Relaxed structures from a DFT study of one Ne atom on free-standing monolayer 1H-MoS2 with a vacancy of one Mo and all its six S neighbours

They can include metastable forms, forms that only their symmetry keeps from distorting, and reference structures, such as a clean host or a free molecule. Many lattices were held, and may come from another functional. Learned potentials proposed many of the starting structures, and made any amorphous part.

A sheet (26 Mo, 1 Ne and 48 S atoms, net moment 6 μB), relaxed in r2SCAN+rVV10:
75
Lattice="14.2902 8.2505 0 -14.2902 8.2505 0 0 0 17" pbc="T T F"
S -4.713 4.532 5.311
S -1.55 4.523 5.298
S 1.551 4.522 5.299
S 4.713 4.531 5.312
S -7.918 4.575 5.306
S 7.918 4.574 5.306
S -9.603 7.329 5.295
S -6.36 7.323 5.31
S -3.164 7.338 5.311
S 3.164 7.338 5.312
S 6.36 7.323 5.31
S 9.603 7.328 5.292
S 0 7.352 5.31
S -11.364 9.921 5.34
S 11.364 9.921 5.337
S -8.014 10.072 5.318
S -4.773 10.096 5.311
S 4.773 10.096 5.312
S 8.014 10.073 5.317
S -1.564 10.154 5.318
S 1.565 10.153 5.319
S -3.156 12.897 5.288
S 3.157 12.897 5.289
S 0.001 13.137 5.353
Mo -4.65 2.692 6.86
Mo 4.651 2.692 6.862
Mo -1.403 2.753 6.86
Mo 1.404 2.753 6.862
Mo -9.526 5.505 6.863
Mo -6.321 5.475 6.862
Mo -3.148 5.484 6.861
Mo 0 5.491 6.862
Mo 3.148 5.484 6.863
Mo 6.322 5.475 6.861
Mo 9.527 5.505 6.861
Mo -11.206 8.054 6.863
Mo 11.206 8.055 6.86
Mo -7.974 8.234 6.862
Mo 7.975 8.234 6.86
Mo -4.767 8.252 6.862
Mo -1.58 8.286 6.864
Mo 1.58 8.286 6.864
Mo 4.768 8.252 6.862
Mo -6.389 10.993 6.862
Mo -3.173 11.035 6.863
Mo 3.174 11.035 6.864
Mo 6.39 10.993 6.862
Mo 0 11.126 6.865
Mo -1.734 13.91 6.863
Mo 1.735 13.91 6.865
S -4.713 4.531 8.411
S -1.551 4.521 8.424
S 1.551 4.522 8.426
S 4.714 4.532 8.412
S -7.916 4.574 8.418
S 7.918 4.575 8.417
S -9.602 7.329 8.431
S -6.36 7.322 8.414
S -3.165 7.337 8.414
S 3.166 7.338 8.415
S 6.362 7.323 8.413
S 9.604 7.329 8.429
S 0 7.351 8.417
S -11.364 9.921 8.386
S 11.365 9.921 8.383
S -8.014 10.072 8.406
S -4.774 10.096 8.413
S 4.776 10.096 8.414
S 8.016 10.072 8.405
S -1.566 10.153 8.41
S 1.566 10.153 8.411
S -3.158 12.898 8.437
S 3.159 12.897 8.439
S 0 13.138 8.376
Ne -0.036 0.047 11.712

A sheet (26 Mo, 1 Ne and 48 S atoms, net moment 6 μB), relaxed in r2SCAN+rVV10:
75
Lattice="14.2902 8.2505 0 -14.2902 8.2505 0 0 0 17" pbc="T T F"
S -4.712 4.532 6.307
S -1.55 4.521 6.293
S 1.553 4.521 6.294
S 4.714 4.532 6.307
S -7.917 4.575 6.301
S 7.919 4.575 6.301
S -9.601 7.329 6.288
S -6.357 7.323 6.305
S -3.162 7.338 6.305
S 3.165 7.339 6.305
S 6.359 7.323 6.305
S 9.603 7.329 6.288
S 0.001 7.351 6.303
S -11.363 9.921 6.333
S 11.365 9.92 6.333
S -8.013 10.072 6.313
S -4.771 10.096 6.306
S 4.773 10.097 6.306
S 8.014 10.073 6.313
S -1.562 10.154 6.311
S 1.565 10.155 6.311
S -3.156 12.898 6.282
S 3.158 12.898 6.282
S 0.002 13.142 6.345
Mo -4.65 2.692 7.857
Mo 4.652 2.692 7.857
Mo -1.401 2.751 7.856
Mo 1.403 2.751 7.856
Mo -9.525 5.505 7.857
Mo -6.32 5.475 7.857
Mo -3.147 5.484 7.857
Mo 0.001 5.491 7.856
Mo 3.149 5.484 7.857
Mo 6.322 5.475 7.857
Mo 9.527 5.505 7.857
Mo -11.204 8.055 7.856
Mo 11.206 8.054 7.856
Mo -7.972 8.234 7.857
Mo 7.974 8.234 7.857
Mo -4.765 8.252 7.857
Mo -1.578 8.287 7.857
Mo 1.581 8.287 7.857
Mo 4.767 8.253 7.857
Mo -6.387 10.993 7.857
Mo -3.171 11.035 7.857
Mo 3.173 11.036 7.857
Mo 6.389 10.993 7.857
Mo 0.002 11.129 7.858
Mo -1.734 13.913 7.856
Mo 1.736 13.913 7.856
S -4.712 4.531 9.407
S -1.55 4.521 9.419
S 1.552 4.521 9.419
S 4.714 4.532 9.407
S -7.918 4.576 9.413
S 7.919 4.575 9.413
S -9.602 7.329 9.425
S -6.358 7.323 9.409
S -3.162 7.338 9.409
S 3.164 7.338 9.409
S 6.359 7.323 9.409
S 9.603 7.33 9.425
S 0.001 7.351 9.411
S -11.363 9.921 9.379
S 11.365 9.92 9.379
S -8.013 10.072 9.401
S -4.771 10.096 9.409
S 4.773 10.097 9.409
S 8.015 10.073 9.401
S -1.562 10.154 9.403
S 1.566 10.154 9.404
S -3.155 12.899 9.431
S 3.157 12.899 9.431
S 0.002 13.143 9.368
Ne 14.244 8.253 10.718

A sheet (26 Mo, 1 Ne and 48 S atoms, net moment 6 μB), relaxed in r2SCAN+rVV10:
75
Lattice="14.2902 8.2505 0 -14.2902 8.2505 0 0 0 17" pbc="T T F"
Ne -0.041 16.472 6.278
S -4.712 4.533 7.597
S -1.55 4.521 7.584
S 1.553 4.521 7.584
S 4.714 4.532 7.597
S -7.917 4.577 7.591
S 7.918 4.576 7.591
S -9.601 7.331 7.579
S -6.358 7.325 7.595
S -3.163 7.339 7.595
S 3.165 7.339 7.595
S 6.359 7.324 7.595
S 9.602 7.331 7.579
S 0.001 7.352 7.593
S -11.362 9.923 7.624
S 11.365 9.921 7.625
S -8.013 10.074 7.603
S -4.772 10.098 7.595
S 4.774 10.098 7.595
S 8.014 10.074 7.603
S -1.563 10.154 7.6
S 1.566 10.155 7.6
S -3.157 12.899 7.572
S 3.158 12.9 7.573
S 0.001 13.144 7.636
Mo -4.65 2.694 9.147
Mo 4.652 2.694 9.147
Mo -1.401 2.752 9.148
Mo 1.405 2.752 9.148
Mo -9.524 5.507 9.147
Mo -6.32 5.477 9.147
Mo -3.147 5.485 9.147
Mo 0.002 5.492 9.147
Mo 3.149 5.485 9.147
Mo 6.321 5.476 9.147
Mo 9.526 5.506 9.147
Mo -11.203 8.057 9.148
Mo 11.205 8.055 9.148
Mo -7.972 8.236 9.147
Mo 7.973 8.236 9.147
Mo -4.765 8.254 9.147
Mo -1.578 8.287 9.147
Mo 1.581 8.288 9.147
Mo 4.767 8.253 9.147
Mo -6.388 10.994 9.147
Mo -3.172 11.036 9.147
Mo 3.174 11.037 9.147
Mo 6.389 10.995 9.147
Mo 0.001 11.13 9.146
Mo -1.735 13.913 9.148
Mo 1.736 13.914 9.148
S -4.712 4.533 10.697
S -1.549 4.522 10.71
S 1.553 4.522 10.71
S 4.714 4.532 10.697
S -7.917 4.577 10.703
S 7.918 4.576 10.703
S -9.6 7.331 10.716
S -6.357 7.325 10.699
S -3.162 7.339 10.699
S 3.165 7.339 10.699
S 6.359 7.324 10.699
S 9.602 7.33 10.715
S 0.002 7.352 10.701
S -11.361 9.923 10.671
S 11.365 9.921 10.67
S -8.013 10.074 10.691
S -4.772 10.098 10.698
S 4.774 10.098 10.698
S 8.014 10.074 10.691
S -1.563 10.155 10.693
S 1.565 10.155 10.693
S -3.157 12.898 10.722
S 3.159 12.9 10.722
S 0.001 13.143 10.659
